Relaxed structures from a DFT study of B on S's site in Ge4SeS3 (P-1)

They can include metastable forms and reference structures, such as a clean host or a free molecule. Learned potentials proposed many of the starting structures, and made any amorphous part.

A periodic cell (BGe32S23Se8, atomic moments summing to 0.7 μB), relaxed in r2SCAN+rVV10 with forces of up to 0.12 eV/Å left:
64
Lattice="2.3529 -11.3034 -0.0003 -11.5463 -0.0593 -0.0006 -3.515 2.8268 -10.6645" pbc="T T T"
Ge -5.043 -4.099 -10.48
Ge -6.713 -7.47 -9.401
Ge -1.036 -7.415 -9.377
Ge -10.275 -4.608 -9.435
Ge -2.23 -1.818 -9.404
Ge -8.035 -1.743 -9.449
Ge -5.661 1.057 -9.382
Ge -11.408 0.948 -9.347
S -6.823 -5.041 -9.181
S -4.608 -2.152 -9.157
S -9.118 -7.923 -9.099
S -10.405 -2.207 -9.059
S -13.805 0.549 -9.073
S -8.075 0.666 -9.067
S -3.396 -7.821 -9.028
S -12.608 -5.072 -9.013
S -9.621 -5.091 -7.106
S -3.903 -5.057 -6.962
Se -7.513 -2.17 -6.959
S -10.903 0.587 -6.977
S -5.113 0.594 -7.003
Se -6.289 -7.796 -6.894
Se -0.48 -7.806 -6.915
Se -1.774 -2.17 -6.899
Ge -9.508 -7.477 -6.755
Ge -7.251 -4.677 -6.774
Ge -10.806 -1.828 -6.683
Ge -5.007 -1.813 -6.731
Ge -8.525 0.978 -6.688
Ge -2.742 0.968 -6.7
Ge -3.753 -7.36 -6.631
Ge -1.647 -4.714 -6.585
Ge -9.921 -9.552 -3.973
Ge -4.11 -9.545 -3.987
Ge -5.293 -3.908 -3.991
Ge -7.752 -6.802 -3.899
Ge -11.135 -3.926 -3.905
Ge -8.866 -1.161 -3.926
Ge -3.105 -1.093 -3.938
Se -12.141 -0.77 -3.721
Se -6.345 -0.772 -3.712
S -7.556 -9.193 -3.628
S -1.785 -9.087 -3.57
Ge -2.061 -6.657 -3.581
Se -5.222 -6.425 -3.644
S -8.742 -3.563 -3.615
S -2.957 -3.49 -3.606
Se -11.05 -6.427 -3.548
S -4.633 -9.208 -1.586
S 1.17 -9.19 -1.566
S -5.798 -3.554 -1.595
S -0.09 -3.502 -1.551
S -9.278 -0.702 -1.561
S -3.479 -0.653 -1.551
S -8.101 -6.376 -1.521
B -2.507 -6.178 -1.49
Ge -7.02 -9.595 -1.265
Ge -1.204 -9.565 -1.267
Ge -4.498 -6.874 -1.263
Ge -2.439 -4.046 -1.293
Ge -8.178 -3.928 -1.266
Ge -5.856 -1.145 -1.219
Ge -0.127 -1.087 -1.215
Ge -10.426 -6.885 -1.106

A periodic cell (BGe32S23Se8, charge +2, atomic moments summing to 0.5 μB), relaxed in r2SCAN+rVV10 with forces of up to 0.16 eV/Å left:
64
Lattice="2.3529 -11.3034 -0.0003 -11.5463 -0.0593 -0.0006 -3.515 2.8268 -10.6645" pbc="T T T"
Ge -1.207 -7.365 -9.555
Ge -13.768 -1.804 -9.501
Ge -6.91 -7.471 -9.413
Ge -10.367 -4.606 -9.405
Ge -8.223 -1.643 -9.429
Ge -11.496 1.014 -9.361
Ge -5.768 1.01 -9.448
Ge -4.523 -4.81 -9.325
S -4.712 -2.356 -9.268
S -9.277 -7.871 -9.061
S -3.525 -7.861 -9.133
S -6.939 -5.061 -9.055
S -12.791 -5.033 -9.125
S -10.585 -2.179 -9.108
S -13.896 0.587 -9.095
S -8.175 0.681 -9.073
S -5.234 0.608 -7.079
Se -0.585 -7.834 -6.953
S -4.043 -5.063 -6.965
S -9.824 -5.022 -7.012
Se -1.899 -2.167 -6.961
Se -7.648 -2.146 -7.018
S -11.025 0.622 -6.99
Se -6.387 -7.814 -6.889
Ge -1.674 -4.673 -6.757
Ge -5.174 -1.765 -6.797
Ge -3.888 -7.475 -6.75
Ge -9.595 -7.421 -6.695
Ge -7.466 -4.659 -6.687
Ge -10.921 -1.785 -6.701
Ge -2.849 0.901 -6.723
Ge -8.648 0.964 -6.641
Ge -1.629 -6.983 -4.651
Ge -11.001 -3.912 -4.087
Ge -9.799 -9.486 -3.965
Ge -4.087 -9.501 -3.95
Ge -7.477 -6.775 -3.905
Ge -8.874 -1.12 -3.935
Ge -3.061 -1.084 -3.881
S -1.663 -9.261 -3.781
Se -10.889 -6.415 -3.751
Ge -5.145 -3.933 -3.781
Se -12.119 -0.712 -3.766
Se -6.371 -0.737 -3.751
S -8.67 -3.527 -3.651
S -7.41 -9.185 -3.636
Se -4.971 -6.396 -3.45
S -2.734 -3.538 -3.433
B -1.878 -3.905 -1.851
S -0.112 -3.452 -1.665
S 1.23 -9.15 -1.578
S -8.073 -6.347 -1.563
S -9.272 -0.707 -1.568
S -4.493 -9.215 -1.526
S -5.784 -3.492 -1.501
S -3.487 -0.622 -1.546
Ge -1.199 -9.492 -1.39
Ge -6.923 -9.595 -1.277
Ge -8.181 -3.93 -1.29
Ge -11.652 -1.052 -1.28
Ge -10.43 -6.804 -1.238
Ge -5.883 -1.048 -1.249
Ge -4.706 -6.879 -0.883
Ge -2.691 -5.168 -0.48

A periodic cell (BGe32S23Se8, charge +5), relaxed in r2SCAN+rVV10:
64
Lattice="2.3529 -11.3034 -0.0003 -11.5463 -0.0593 -0.0006 -3.515 2.8268 -10.6645" pbc="T T T"
Ge -2.479 -1.666 -9.995
Ge -12.6 -7.338 -9.369
Ge -6.933 -7.341 -9.388
Ge -8.12 -1.725 -9.412
Ge -11.449 1.049 -9.366
Ge -5.762 1.056 -9.408
Ge -10.339 -4.559 -9.29
Ge -4.678 -4.561 -9.336
S -3.483 -7.77 -9.185
S -4.76 -2.175 -9.241
S -13.875 0.666 -9.172
S -8.146 0.72 -9.174
S -9.281 -7.794 -9.114
S -7.02 -4.932 -9.062
S -12.738 -4.945 -9.024
S -10.494 -2.149 -9.019
S -5.264 0.766 -7.101
S -9.842 -4.968 -6.953
S -4.084 -4.916 -7.047
S -10.994 0.692 -6.99
Se -6.448 -7.723 -6.929
Se -0.663 -7.748 -6.892
Se -1.777 -2.084 -6.855
Se -7.599 -2.038 -6.922
Ge -3.974 -7.294 -6.752
Ge -5.126 -1.625 -6.791
Ge -8.599 1.049 -6.795
Ge -2.895 1.06 -6.82
Ge -9.687 -7.379 -6.716
Ge -1.692 -4.666 -6.69
Ge -7.466 -4.578 -6.669
Ge -10.742 -1.693 -6.676
Ge -2.348 -1.61 -4.543
Ge -5.163 -9.037 -3.988
Ge -2.123 -6.252 -3.961
Ge -5.346 -3.703 -3.998
Ge -9.965 -9.594 -3.907
Ge -7.849 -6.641 -3.933
Ge -11.055 -3.891 -3.94
Ge -9.161 -1.015 -3.899
Se -5.731 -0.567 -3.911
Se -11.107 -6.386 -3.766
Se -5.294 -6.352 -3.757
S -2.828 -3.732 -3.656
S -8.747 -3.369 -3.679
S -7.611 -9.035 -3.459
Se -11.864 -0.794 -3.503
B -3.896 -0.723 -3.384
S -4.628 -9.111 -1.663
S -3.391 -0.698 -1.67
S -2.37 -6.377 -1.57
S -8.169 -6.208 -1.596
S -5.788 -3.49 -1.63
S 1.199 -9.025 -1.499
S -9.11 -0.667 -1.506
S 0.053 -3.524 -1.415
Ge -10.515 -6.697 -1.304
Ge -8.192 -3.81 -1.322
Ge -5.82 -1.066 -1.266
Ge -4.768 -6.701 -1.203
Ge -6.919 -9.586 -0.956
Ge -2.344 -4.008 -0.998
Ge -11.409 -1.18 -0.727
Ge -0.96 -9.498 -0.517

A periodic cell (BGe32S23Se8, charge +2, atomic moments summing to 0.5 μB), relaxed in r2SCAN+rVV10 with forces of up to 0.24 eV/Å left:
64
Lattice="2.3529 -11.3034 -0.0003 -11.5463 -0.0593 -0.0006 -3.515 2.8268 -10.6645" pbc="T T T"
Ge -7.052 -7.372 -9.604
Ge -5.78 0.978 -9.595
Ge -13.675 -1.91 -9.502
Ge -8.089 -1.725 -9.515
Ge -12.445 -7.471 -9.424
Ge -10.305 -4.609 -9.366
Ge -11.448 1.019 -9.438
Ge -4.766 -4.618 -9.259
S -4.579 -2.345 -9.252
S -3.377 -7.851 -9.164
S -13.833 0.513 -9.207
S -8.146 0.705 -9.182
S -9.367 -7.843 -9.103
S -7.027 -4.924 -9.093
S -10.44 -2.188 -9.12
S -12.668 -5.073 -9.035
S -5.177 0.618 -7.241
Se -6.468 -7.754 -7.051
S -4.029 -5.026 -7.112
S -10.974 0.644 -7.07
S -9.797 -5.025 -7.011
Se -1.751 -2.168 -6.975
Se -7.561 -2.068 -7.002
Se -0.619 -7.87 -6.941
Ge -2.806 0.906 -6.864
Ge -5.068 -1.735 -6.797
Ge -8.596 1.041 -6.785
Ge -9.653 -7.458 -6.707
Ge -4.03 -7.405 -6.699
Ge -1.592 -4.682 -6.69
Ge -10.781 -1.751 -6.748
Ge -7.458 -4.582 -6.632
Ge -11.117 -3.943 -4.077
Ge -5.34 -3.822 -4.057
Ge -2.965 -1.173 -4.109
Ge -2.234 -6.984 -3.956
Ge -7.812 -6.716 -4.044
Ge -8.835 -0.933 -4.046
Ge -10.053 -9.584 -3.852
Se -6.219 -0.36 -3.866
Se -11.122 -6.522 -3.812
Se -5.251 -6.384 -3.845
S -2.924 -3.56 -3.773
S -8.726 -3.398 -3.803
Se -12.017 -0.791 -3.779
S -7.698 -9.117 -3.685
Ge -2.948 -9.48 -2.963
S -8.137 -6.208 -1.7
S 0.024 -3.558 -1.691
S -5.826 -3.484 -1.727
S -3.411 -0.78 -1.68
S -9.183 -0.632 -1.655
S -2.42 -6.38 -1.639
B -1.784 -10.404 -1.519
S -4.709 -8.982 -1.466
Ge -8.209 -3.793 -1.465
S 1.361 -8.978 -1.351
Ge -10.475 -6.592 -1.359
Ge -2.37 -3.944 -1.418
Ge -5.859 -1.011 -1.402
Ge -7.082 -9.539 -1.347
Ge -4.824 -6.583 -1.305
Ge -11.541 -1.197 -1.286
Ge -0.613 -9.309 -0.236

A periodic cell (BGe32S23Se8, charge +2, atomic moments summing to 0.6 μB), relaxed in r2SCAN+rVV10:
64
Lattice="2.3529 -11.3034 -0.0003 -11.5463 -0.0593 -0.0006 -3.515 2.8268 -10.6645" pbc="T T T"
Ge -6.895 -7.334 -9.54
Ge -12.561 -7.452 -9.382
Ge -4.536 -4.588 -9.365
Ge -7.995 -1.779 -9.363
Ge -2.231 -1.744 -9.4
Ge -11.465 1.063 -9.358
Ge -10.27 -4.595 -9.347
Ge -5.679 1.041 -9.282
S -9.255 -7.804 -9.094
S -3.422 -7.845 -9.072
S -12.674 -5.048 -9.05
S -6.926 -4.947 -9.07
S -13.859 0.616 -9.052
S -10.374 -2.168 -9.047
S -4.615 -2.17 -9.018
S -8.044 0.656 -9.027
Se -6.387 -7.745 -7.026
S -9.769 -4.985 -6.989
S -3.96 -5.011 -6.959
S -10.997 0.682 -6.981
Se -0.552 -7.786 -6.885
Se -7.518 -2.1 -6.859
Se -1.732 -2.137 -6.899
S -5.089 0.678 -6.851
Ge -3.954 -7.357 -6.843
Ge -9.59 -7.388 -6.71
Ge -7.402 -4.639 -6.667
Ge -1.549 -4.65 -6.707
Ge -10.772 -1.731 -6.682
Ge -2.63 1.018 -6.667
Ge -8.6 1.06 -6.667
Ge -5.018 -1.815 -6.623
Ge -3.916 -9.298 -5.066
Ge -9.966 -9.566 -4.089
Ge -2.028 -6.262 -3.979
Ge -5.234 -3.97 -3.995
Ge -11.005 -3.726 -3.964
Ge -7.779 -6.768 -3.941
Ge -2.994 -1.177 -3.924
Ge -8.779 -1.002 -3.877
Se -5.235 -6.508 -3.768
Se -11.073 -6.268 -3.803
S -7.608 -9.167 -3.685
S -2.805 -3.681 -3.665
Se -12.074 -0.759 -3.71
S -8.626 -3.422 -3.644
Se -6.213 -0.557 -3.541
B -3.391 -9.882 -3.039
S 0.805 -9.121 -1.827
S -4.567 -9.228 -1.7
S -8.208 -6.36 -1.604
S -2.286 -6.4 -1.593
S -5.721 -3.667 -1.621
S 0.049 -3.477 -1.56
Ge -1.562 -9.75 -1.545
S -3.379 -0.809 -1.537
S -9.242 -0.669 -1.529
Ge -7.021 -9.578 -1.362
Ge -4.667 -6.797 -1.276
Ge 0.904 -6.72 -1.338
Ge -8.17 -3.946 -1.303
Ge -2.318 -3.951 -1.233
Ge -11.609 -1.108 -1.191
Ge -5.715 -1.327 -1.081

A periodic cell (BGe32S23Se8, charge +1), relaxed in r2SCAN+rVV10 with forces of up to 0.15 eV/Å left:
64
Lattice="2.3529 -11.3034 -0.0003 -11.5463 -0.0593 -0.0006 -3.515 2.8268 -10.6645" pbc="T T T"
Ge -2.241 -1.825 -9.45
Ge -6.835 -7.41 -9.419
Ge -1.091 -7.444 -9.398
Ge -10.322 -4.656 -9.36
Ge -4.529 -4.692 -9.356
Ge -8.047 -1.781 -9.404
Ge -11.435 1.01 -9.375
Ge -5.712 0.997 -9.389
S -12.715 -5.112 -9.074
S -4.625 -2.263 -9.147
S -10.431 -2.227 -9.088
S -13.839 0.55 -9.128
S -8.11 0.655 -9.068
S -9.222 -7.874 -9.05
S -3.428 -7.898 -9.036
S -6.918 -5.007 -9.041
S -5.146 0.563 -7.068
S -9.777 -5.062 -7.015
S -4.002 -5.081 -6.98
S -10.954 0.608 -7.014
Se -0.504 -7.899 -6.863
Se -6.349 -7.796 -6.929
Se -1.77 -2.15 -6.938
Se -7.54 -2.129 -6.915
Ge -5.023 -1.827 -6.782
Ge -2.766 0.847 -6.779
Ge -9.515 -7.462 -6.688
Ge -7.41 -4.652 -6.677
Ge -1.637 -4.697 -6.684
Ge -10.799 -1.802 -6.726
Ge -8.572 0.978 -6.695
Ge -3.842 -7.472 -6.646
Ge -1.539 -6.996 -4.532
Ge -5.283 -3.886 -4.06
Ge -9.946 -9.555 -4.012
Ge -7.697 -6.736 -4.008
Ge -11.028 -3.822 -4.049
Ge -3.048 -1.134 -4.041
Ge -8.875 -0.935 -3.927
Se -10.836 -6.345 -3.793
S -2.886 -3.564 -3.758
Se -12.107 -0.787 -3.757
S -7.589 -9.153 -3.687
Se -5.197 -6.405 -3.719
S -8.678 -3.37 -3.681
Se -6.318 -0.413 -3.711
Ge -3.833 -9.273 -3.42
B -2.073 -8.238 -2.893
S -2.435 -6.793 -1.731
S -5.771 -3.455 -1.691
S -0.019 -3.532 -1.664
S -3.466 -0.641 -1.66
S 1.161 -9.144 -1.644
S -8.088 -6.303 -1.624
S -9.313 -0.627 -1.563
Ge -2.343 -4.108 -1.483
S -4.909 -9.076 -1.388
Ge -7.293 -9.531 -1.31
Ge -1.197 -9.55 -1.28
Ge -10.458 -6.776 -1.283
Ge -8.153 -3.861 -1.347
Ge -0.12 -1.102 -1.252
Ge -4.82 -6.697 -1.18
Ge -5.809 -1.068 -1.239

A periodic cell (BGe32S23Se8, charge +1), relaxed in r2SCAN+rVV10 with forces of up to 0.21 eV/Å left:
64
Lattice="2.3529 -11.3034 -0.0003 -11.5463 -0.0593 -0.0006 -3.515 2.8268 -10.6645" pbc="T T T"
Ge -6.917 -7.448 -9.352
Ge -1.064 -7.423 -9.379
Ge -10.335 -4.613 -9.41
Ge -8.056 -1.775 -9.384
Ge -2.275 -1.803 -9.413
Ge -11.509 1.035 -9.364
Ge -5.735 0.981 -9.365
Ge -4.515 -4.686 -9.318
S -9.329 -7.854 -9.063
S -3.429 -7.887 -9.107
S -12.725 -5.087 -9.126
S -4.646 -2.255 -9.089
S -10.448 -2.202 -9.065
S -13.898 0.589 -9.106
S -6.909 -5.041 -9.028
S -8.124 0.648 -9.005
S -9.795 -5.03 -7.054
S -3.99 -5.072 -6.963
S -5.187 0.593 -7.016
Se -6.373 -7.79 -6.867
Se -0.588 -7.827 -6.862
Se -7.557 -2.147 -6.893
Se -1.793 -2.125 -6.918
S -10.953 0.621 -6.945
Ge -2.821 0.915 -6.757
Ge -3.852 -7.464 -6.679
Ge -9.598 -7.41 -6.717
Ge -7.427 -4.668 -6.666
Ge -1.618 -4.678 -6.727
Ge -10.827 -1.818 -6.692
Ge -5.046 -1.816 -6.711
Ge -8.538 0.994 -6.632
Ge -9.752 -9.691 -4.534
Ge -1.675 -6.906 -4.415
Ge -11.044 -3.695 -4.063
Ge -7.673 -6.746 -3.974
Ge -5.299 -3.936 -3.974
Se -10.872 -6.196 -3.924
Ge -3.077 -1.092 -3.885
Ge -8.737 -0.989 -3.928
S -7.589 -9.16 -3.664
Se -5.164 -6.457 -3.675
S -2.906 -3.51 -3.682
S -8.677 -3.411 -3.677
Se -12.097 -0.764 -3.704
Se -6.203 -0.652 -3.674
Ge -3.483 -9.342 -3.572
B -1.528 -8.312 -2.785
S 0.243 -8.858 -2.238
S -2.205 -6.8 -1.696
S -8.179 -6.348 -1.624
S -5.807 -3.602 -1.615
S -0.002 -3.487 -1.626
S -4.721 -9.188 -1.473
S -3.474 -0.805 -1.487
S -9.212 -0.671 -1.543
Ge 0.926 -6.523 -1.444
Ge -2.313 -4.079 -1.406
Ge -7.109 -9.575 -1.295
Ge -8.193 -3.926 -1.335
Ge -4.613 -6.832 -1.183
Ge -5.865 -1.216 -1.233
Ge -11.574 -1.105 -1.2
Ge -1.463 -9.792 -0.875

A periodic cell (BGe32S23Se8, charge -1), relaxed in r2SCAN+rVV10 with forces of up to 0.16 eV/Å left:
64
Lattice="2.3529 -11.3034 -0.0003 -11.5463 -0.0593 -0.0006 -3.515 2.8268 -10.6645" pbc="T T T"
Ge -13.791 -1.756 -9.551
Ge -6.82 -7.476 -9.506
Ge -11.52 0.976 -9.523
Ge -1.021 -7.523 -9.36
Ge -10.234 -4.714 -9.379
Ge -4.481 -4.619 -9.443
Ge -7.967 -1.821 -9.431
S -13.863 0.607 -9.272
Ge -5.571 0.985 -9.247
S -9.209 -7.899 -9.139
S -3.384 -7.906 -9.058
S -12.604 -5.146 -9.071
S -6.865 -5.053 -9.135
S -10.347 -2.287 -9.119
S -4.62 -2.17 -9.132
S -7.996 0.592 -9.064
S -3.96 -5.023 -7.057
S -10.969 0.583 -7.127
Se -6.322 -7.834 -6.992
S -9.674 -5.126 -7.03
Se -7.463 -2.204 -6.954
Se -1.764 -2.051 -7.031
Se -0.53 -7.767 -6.85
S -5.149 0.6 -6.864
Ge -9.548 -7.55 -6.753
Ge -7.308 -4.728 -6.752
Ge -10.813 -1.785 -6.767
Ge -3.806 -7.424 -6.699
Ge -1.605 -4.593 -6.694
Ge -4.927 -1.8 -6.738
Ge -8.609 0.941 -6.712
Ge -3.312 1.426 -5.477
Ge -9.877 -9.645 -4.08
Ge -3.002 -1.118 -4.057
Ge -3.941 -9.575 -3.962
Ge -1.811 -6.96 -3.982
Ge -7.615 -6.85 -4.047
Ge -11.087 -3.903 -4.038
Ge -5.256 -3.929 -4.041
Ge -8.89 -1.143 -4.016
B -1.918 -9.06 -3.807
Se -5.117 -6.456 -3.766
Se -10.954 -6.417 -3.796
Se -6.391 -0.755 -3.796
S -7.476 -9.243 -3.744
S -2.885 -3.552 -3.746
S -8.706 -3.549 -3.731
Se -12.101 -0.807 -3.715
S 1.059 -9.174 -1.774
Ge -1.396 -9.439 -1.69
S -8.05 -6.404 -1.68
S -2.271 -6.34 -1.651
S 0.017 -3.577 -1.66
S -5.755 -3.549 -1.679
S -3.515 -0.585 -1.746
S -4.612 -9.227 -1.628
S -9.199 -0.727 -1.628
Ge -7.016 -9.608 -1.38
Ge -8.143 -3.982 -1.381
Ge -2.38 -3.918 -1.385
Ge -10.436 -6.853 -1.313
Ge -4.633 -6.808 -1.264
Ge -5.823 -1.114 -1.32
Ge -11.5 -1.266 -1.051

A periodic cell (BGe32S23Se8, charge -1, atomic moments summing to 1.3 μB), relaxed in r2SCAN+rVV10 with forces of up to 0.20 eV/Å left:
64
Lattice="2.3529 -11.3034 -0.0003 -11.5463 -0.0593 -0.0006 -3.515 2.8268 -10.6645" pbc="T T T"
Ge -6.807 -7.465 -9.511
Ge -13.777 -1.785 -9.547
Ge -11.49 0.963 -9.511
Ge -1.028 -7.507 -9.387
Ge -10.233 -4.703 -9.391
Ge -4.484 -4.62 -9.446
Ge -7.961 -1.82 -9.435
S -13.842 0.579 -9.269
Ge -5.579 0.99 -9.261
S -9.186 -7.905 -9.151
S -3.39 -7.9 -9.081
S -12.612 -5.137 -9.099
S -6.872 -5.045 -9.134
S -10.339 -2.28 -9.116
S -4.613 -2.188 -9.138
S -8 0.592 -9.083
S -3.957 -5.032 -7.075
S -10.965 0.579 -7.12
Se -6.309 -7.839 -7
S -9.683 -5.114 -7.046
Se -7.463 -2.205 -6.953
Se -1.749 -2.078 -7.026
Se -0.512 -7.775 -6.896
S -5.182 0.601 -6.888
Ge -9.549 -7.538 -6.763
Ge -7.319 -4.727 -6.756
Ge -10.806 -1.789 -6.754
Ge -3.802 -7.429 -6.725
Ge -1.591 -4.632 -6.723
Ge -4.938 -1.791 -6.735
Ge -8.589 0.934 -6.721
Ge -3.329 1.412 -5.468
Ge -9.892 -9.661 -4.002
Ge -4.01 -9.526 -4.03
Ge -1.87 -6.924 -3.972
Ge -7.664 -6.827 -4.031
Ge -11.072 -3.941 -4.032
Ge -5.288 -3.885 -4.026
Ge -8.855 -1.143 -3.999
Ge -2.971 -1.104 -3.994
B -1.955 -9.037 -3.78
Se -10.945 -6.46 -3.813
Se -5.156 -6.415 -3.778
Se -6.358 -0.757 -3.794
S -7.525 -9.231 -3.745
S -8.7 -3.553 -3.725
S -2.905 -3.506 -3.749
Se -12.071 -0.826 -3.692
Ge -1.354 -9.475 -1.77
S -4.63 -9.189 -1.667
S 1.097 -9.189 -1.694
S -8.06 -6.401 -1.66
S -2.304 -6.324 -1.661
S 0.027 -3.614 -1.655
S -5.762 -3.545 -1.664
S -3.476 -0.63 -1.695
S -9.158 -0.73 -1.61
Ge -7.005 -9.607 -1.369
Ge -8.151 -3.979 -1.372
Ge -2.38 -3.904 -1.376
Ge -10.451 -6.84 -1.322
Ge -4.669 -6.786 -1.278
Ge -5.822 -1.108 -1.325
Ge -11.442 -1.308 -0.994

A periodic cell (BGe32S23Se8, charge +3), relaxed in r2SCAN+rVV10 with forces of up to 0.13 eV/Å left:
64
Lattice="2.3529 -11.3034 -0.0003 -11.5463 -0.0593 -0.0006 -3.515 2.8268 -10.6645" pbc="T T T"
Ge -1.618 -6.996 -10.203
Ge -8.089 -1.774 -9.456
Ge -2.265 -1.79 -9.467
Ge -10.421 -4.562 -9.429
Ge -11.501 1.006 -9.39
Ge -5.738 0.97 -9.418
S -3.69 -7.901 -9.319
Ge -4.801 -4.535 -9.296
Ge -7.085 -7.214 -9.168
S -9.3 -7.819 -9.107
S -12.849 -4.878 -9.099
S -10.479 -2.152 -9.087
S -4.692 -2.226 -9.139
S -13.866 0.626 -9.101
S -8.151 0.667 -9.096
S -7.091 -4.897 -8.881
Se -0.616 -7.801 -7.094
S -4.084 -5.077 -7.12
S -9.956 -4.952 -7.037
S -5.196 0.645 -7.041
Se -6.382 -7.807 -6.929
Ge -3.859 -7.492 -6.939
Se -1.797 -2.16 -6.899
Se -7.609 -2.053 -6.905
S -10.933 0.609 -6.94
Ge -1.756 -4.65 -6.799
Ge -2.829 0.994 -6.762
Ge -9.729 -7.334 -6.693
Ge -10.802 -1.871 -6.691
Ge -5.083 -1.757 -6.705
Ge -8.503 0.933 -6.707
Ge -7.637 -4.528 -6.411
Ge -1.566 -6.686 -4.882
Ge -9.613 -9.742 -4.732
Se -10.83 -6.308 -3.956
Ge -5.241 -4.076 -4.034
Ge -11.058 -3.739 -4.039
Ge -2.945 -1.298 -4.029
Ge -7.575 -6.803 -3.943
S -2.825 -3.744 -3.876
Ge -8.748 -1.009 -3.902
Se -11.984 -0.808 -3.853
Se -5.019 -6.571 -3.761
S -7.519 -9.199 -3.691
S -8.684 -3.425 -3.696
Se -6.177 -0.755 -3.725
Ge -3.015 -9.77 -3.288
S -2.038 -6.938 -1.693
S -5.713 -3.792 -1.659
S -4.604 -9.195 -1.561
S -8.111 -6.358 -1.62
S -0.058 -3.36 -1.639
S -3.151 -1.336 -1.596
Ge -2.478 -3.717 -1.463
S -9.184 -0.69 -1.539
Ge -10.533 -6.39 -1.393
Ge -8.083 -3.955 -1.353
Ge -7.039 -9.635 -1.319
S 0.526 -8.705 -1.299
Ge -4.415 -6.798 -1.254
Ge -5.552 -1.376 -1.312
Ge -11.591 -1.049 -1.345
Ge -2.335 -10.03 -0.675
B -1.198 -8.235 -0.617

A periodic cell (BGe32S23Se8, charge +2, atomic moments summing to 0.5 μB), relaxed in r2SCAN+rVV10 with forces of up to 0.14 eV/Å left:
64
Lattice="2.3529 -11.3034 -0.0003 -11.5463 -0.0593 -0.0006 -3.515 2.8268 -10.6645" pbc="T T T"
Ge -1.599 -6.979 -10.171
Ge -2.234 -1.764 -9.477
Ge -10.423 -4.562 -9.412
Ge -8.061 -1.758 -9.43
Ge -5.693 0.987 -9.402
Ge -11.486 1.062 -9.425
S -3.649 -7.895 -9.26
Ge -4.827 -4.531 -9.316
Ge -7.084 -7.156 -9.159
S -4.676 -2.218 -9.157
S -9.303 -7.785 -9.087
S -12.841 -4.854 -9.119
S -10.456 -2.14 -9.094
S -13.843 0.664 -9.126
S -8.092 0.671 -9.056
S -7.112 -4.846 -8.856
S -4.061 -5.066 -7.16
Se -0.664 -7.801 -6.982
S -9.972 -4.941 -6.999
S -5.128 0.622 -7.042
Se -6.37 -7.792 -6.929
Ge -3.829 -7.448 -6.9
Se -1.791 -2.116 -6.934
Se -7.583 -2.038 -6.885
S -10.889 0.638 -6.939
Ge -2.762 1.022 -6.777
Ge -9.794 -7.324 -6.65
Ge -1.691 -4.659 -6.748
Ge -10.812 -1.844 -6.7
Ge -5.041 -1.781 -6.706
Ge -8.466 0.968 -6.67
Ge -7.648 -4.514 -6.363
Ge -9.592 -9.778 -4.753
Ge -1.726 -7.076 -4.364
Ge -5.241 -4.054 -4.058
Ge -3.682 -9.493 -4.031
Ge -11.11 -3.837 -4.027
Ge -2.944 -1.3 -4.023
Ge -7.623 -6.842 -3.929
Se -10.883 -6.424 -3.866
S -2.822 -3.765 -3.88
Ge -8.676 -1.065 -3.938
Se -11.965 -0.844 -3.872
Se -5.056 -6.562 -3.768
S -7.509 -9.222 -3.658
S -8.709 -3.495 -3.718
Se -6.12 -0.706 -3.742
S -4.491 -9.207 -1.707
S -2.035 -6.869 -1.668
S -5.688 -3.788 -1.722
S -8.063 -6.398 -1.595
S -0.063 -3.375 -1.634
S -3.135 -1.325 -1.599
S -9.124 -0.729 -1.561
Ge -2.507 -3.688 -1.456
Ge -8.026 -3.976 -1.378
Ge -11.555 -1.059 -1.362
Ge -6.94 -9.677 -1.284
S 0.511 -8.74 -1.286
Ge -4.448 -6.802 -1.275
Ge -10.481 -6.437 -1.342
Ge -5.546 -1.246 -1.278
Ge -2.406 -10.054 -0.718
B -1.228 -8.258 -0.652
